First-principles data

At the HSE06 hybrid DFT level, Zr$_{3}$TiNi$_{4}$Ge$_{4}$ [#215] shows a ΔH$_{f}$ of -0.86 eV atom⁻¹. According to DFT (PBEsol), the Ba$_{Sr}$ defect in SrYNi$_{2}$Ge$_{4}$ [#5] (1 in 4) has an electronic density of states near the Fermi level (within about 0.4 eV) of 0.433 states/eV per atom. At the r2SCAN meta-GGA level, a neutral K antisite on the Rb site (next to 4 Bi, 3 Na and 4 Rb) in ordered Rb1.5K0.5NaBi [P3m1] (32-atom cell) shows an average nearest-neighbor outward relaxation at the defect site of -0.022 Å and a maximum host-atom displacement Δr$_{max}$ of 0.054 Å. According to DFT (PBEsol), P substituting for Te in MgHgSeTe [Pmm2] (25% P) has an a of 4.370 Å, a b-axis length of 4.269 Å, a c-axis lattice parameter of 6.278 Å, a mean distance between the dopant and its 4 nearest neighbours of 2.487 Å and a volumetric strain based on volume per atom of -4.309 %. According to r2SCAN meta-GGA, RhNi$_{3}$Pd$_{2}$ [#123] has a net magnetization of 0.71 μB per atom. At the DFT-LDA level, a gadolinium monophosphide(110) slab [#225] (10.0 Å film) shows an electronic density of states near the Fermi level (within about 0.2 eV) of 0.299 states/eV per atom and a largest atomic spin magnetic moment of 7.185 Bohr magnetons. According to r2SCAN meta-GGA, CuPAs$_{2}$ [#122] has a mass density of 5.059 g/cm³, a mean NN distance of 2.348 Å and an average distance between As and its 2 nearest neighbours of 2.343 Å. At the PET-MAD-S 1.6 (machine-learned potential) level, a neutral Ga vacancy (9-fold site) in SrPtGa6 [P4/mmm] (32-atom cell, from the pure elements) shows an E$_{f}$ of 1.44 eV. At the DFT (PBEsol) level, the Rb$_{Ba}$ defect (site 2 of 2) in barium metatitanate [#20] (1 in 6) shows a substitution energy of 4.73 eV. According to MACE-MPA-0 (machine-learned potential), MgPd$_{2}$Cu [#225] (remark: without LO-TO splitting) has a highest-frequency Γ mode without LO–TO splitting of 266 1/cm. At the HISS level, an AgIn$_{5}$(110) slab [#123] (9.2 Å film) shows a theoretical energy gap of 0.00 eV. At the DFT-LDA level, the neutral V$_{S}$ defect (site 7 of 7) in Nb$_{2}$Mo$_{2}$S$_{7}$Se [#156] (36-atom cell) shows an electronic density of states near the Fermi level (within about 0.4 eV) of 0.389 states/eV per atom.